MnTiO3 in Cmcm / r2SCAN+U shifted to the HSE06 gap / photon energy at which the direct absorption coefficient reaches 1 μm⁻¹ 4.11 eV / calculated blueshift of the absorption onset from the bandgap 0.97 eV / photon energy at which the direct absorption coefficient reaches 10 μm⁻¹ 4.70 eV / linear absorption coefficient (direct transitions, 589 nm) 0.00 per μm / theoretical maximum power conversion efficiency of a 0.5 μm thick solar cell from direct absorption 0.2 %
silver nickel fluoride (Ag4NiF7) in No. 2 / r2SCAN+U / number of electrons in occupied 4d states per Ag atom 9.7 / occupied Ag 4d band centre relative to EF -1.73 eV / number of electrons in occupied 3d states per Ni atom 8.1 / occupied Ni 3d band centre relative to EF -2.40 eV / number of electrons in occupied 2p states per F atom 5.7 / occupied F 2p band centre relative to EF -3.85 eV
MgWO4 in P2/c / DFT (r2SCAN) / electron effective mass m* 2.30 mₑ
intermetallic YScIrAg in No. 216 / DFT (r2SCAN) / unscreened free-electron (Drude) plasma energy 4.86 eV / lowest plasmon energy 12.51 eV / negative of the ratio of the real to the imaginary part of the permittivity at 633 nm 0.05 / solar energy absorption of an opaque layer 44 % / daylight transmittance of a 10 nm film 38 % / average interband dielectric loss factor ε″ over the 800–2500 nm band 27
intermetallic V2WOs in No. 225 / DFT (r2SCAN) / interband part of Im ε(ω) at a photon energy of 3 eV 27 / interband part of Im ε(ω) at a photon energy of 5 eV 20
intermetallic LaRuGa in No. 62 / DFT (r2SCAN) / ε′(633 nm) 3.9 / ε2 at 633 nm 20
C16H15NO3 in P-1 / r2SCAN + SOC / magnitude of the valence-band spin splitting 0.00 meV / spin-splitting coefficient αVB 0.00 eV Å / conduction-band spin splitting Δc 0.00 meV / spin-splitting strength α in the conduction band 0.00 eV Å
intermetallic YScPd4Sn2 in No. 166 / DFT (r2SCAN) / free-carrier plasma frequency 4.43 eV / RMS Fermi velocity 5.42 ×10⁵ m/s / ρλ 14.4 ×10⁻¹⁶ Ω m² / minimum unscreened plasma frequency 3.93 eV / maximum plasma energy ħω_p 4.66 eV / resistivity scaling figure of merit ρλ for the best axis 13.2 ×10⁻¹⁶ Ω m²
LiSrVF6 in P312 / r2SCAN+U / E_form -3.56 eV atom⁻¹
Y6Te2S in C2/m / r2SCAN+rVV10 / average interband dielectric loss factor ε″ over the 800–2500 nm band 24
Ti6ZnBi2 in P-62m / DFT (r2SCAN) / number of electrons in occupied 6p states per Bi atom 3.8 / occupied Bi 6p band centre relative to EF -3.58 eV
Y4N3F in No. 65 / DFT (r2SCAN) / elastic modulus c11 263 GPa / elastic modulus c12 67.0 GPa / elastic modulus c13 86.6 GPa / elastic modulus c22 305 GPa / elastic modulus c23 69.5 GPa / elastic modulus c33 285 GPa
intermetallic Fe7Ni5 in No. 65 / DFT (r2SCAN) / elastic modulus c11 256 GPa / elastic modulus c12 124 GPa / elastic modulus c13 167 GPa / elastic modulus c22 294 GPa / elastic modulus c23 180 GPa / elastic modulus c33 198 GPa
cesium titanium fluoride (Cs3TiF6) in No. 71 / hybrid DFT (HSE06) / calculated band gap 3.19 eV
LaPu2I6 in C2/m / r2SCAN+rVV10 / EFG Vzz (La) -4.03 ×10²¹ V/m² / asymmetry parameter of the electric field gradient at La 0.31 / unsigned quadrupole coupling constant (QCC) of La 20.1 MHz / highest La NQR frequency 4.25 MHz
nickel copper silicide (NiCuSi) in No. 194 / DFT (r2SCAN) / colour parameter L* 77 / CIELAB a* -4 / CIELAB yellow-blue coordinate b* 2 / CIELAB chroma 5